Simulation summary

YHfZr2N4 [Cmmm, No. 65]
functional: r²SCAN
net moment: 0.00 μB/atom

BaMg2P2 [P-3m1, No. 164]
functional: r2SCAN+rVV10
net moment: 0.00 μB/atom

SrCO2 [Imm2]
functional: r²SCAN
net moment: 0.00 μB/atom

Ba2CuZn [P63/mmc, No. 194]
functional: r²SCAN
net moment: 0.00 μB/atom

La9Ni5O19 [Pmma, No. 51]
functional: r²SCAN
net moment: 0.00 μB/atom

La3Ru2B2N3 [I4/mmm, No. 139]
functional: r²SCAN
net moment: 0.00 μB/atom

Sr3CaO4 [Cmmm]
functional: r²SCAN
net moment: 0.00 μB/atom

Tm4Ru3Zn [Im-3m]
functional: r²SCAN
remark: 4f moments left out
net moment: 0.00 μB/atom

ThTaC2 [R-3m, No. 166]
functional: r²SCAN
net moment: 0.00 μB/atom

TaPd6Pt [I4/mmm, No. 139]
functional: r²SCAN
net moment: 0.00 μB/atom

Zn2BeO3 [Cmc21, No. 36]
functional: HSE
net moment: 0.00 μB/atom

Pd2BiSb [P-6m2, No. 187]
functional: r2SCAN+rVV10
net moment: 0.00 μB/atom

Be2Sn2As3P [C2, No. 5]
functional: r2SCAN+rVV10
net moment: 0.00 μB/atom

CaLa12Ag3Ge4S28 [P3, No. 143]
functional: r2SCANh
remark: the magnetic order is undecided
net moment: 0.02 μB/atom

TiTaSi [Fddd, No. 70]
functional: r²SCAN
net moment: 0.00 μB/atom

Te2SeO7 [Pmn21, No. 31]
functional: r²SCAN
net moment: 0.00 μB/atom

LuSc2N3 [P-3m1, No. 164]
functional: HSE
net moment: 0.00 μB/atom

TeS4O14 [P21/c, No. 14]
functional: r²SCAN
net moment: 0.00 μB/atom

HfNiGa [P-62m, No. 189]
functional: r²SCAN
net moment: 0.00 μB/atom

Y3GaN [Pm-3m, No. 221]
functional: r2SCAN+rVV10
net moment: 0.00 μB/atom

PtGa [P213, No. 198]
functional: r²SCAN
net moment: 0.00 μB/atom

Ba3SrHfO6 [R-3c, No. 167]
functional: HSEsol
net moment: 0.00 μB/atom

Sr2Cu2ZrS5 [C2/m]
functional: r²SCAN
net moment: 0.00 μB/atom

Ba16Zr3Ti12IrO48 [R3m, No. 160]
functional: r²SCAN
remark: the magnetic order is undecided
net moment: 0.01 μB/atom

TiZn16Ge15As8P24 [P1, No. 1]
functional: r2SCANh
net moment: 0.00 μB/atom

BiMgO3 [R3, No. 146]
functional: HSE
net moment: 0.00 μB/atom

AgFe(SeO3)2 [Pna21]
functional: r2SCAN+U
net moment: 0.00 μB/atom

MnRh4In3 [P4/mmm, No. 123]
functional: r2SCAN+rVV10
net moment: 0.59 μB/atom

NbW4Si10 [I4/mmm, No. 139]
functional: r²SCAN
net moment: 0.00 μB/atom

Ba18Sr35CaO54 [P1, No. 1]
functional: r²SCAN
net moment: 0.00 μB/atom

MgSbO2Cl [P21/m, No. 11]
functional: r²SCAN
net moment: 0.00 μB/atom

SrCu3Si2 [P6/mmm, No. 191]
functional: r²SCAN
net moment: 0.00 μB/atom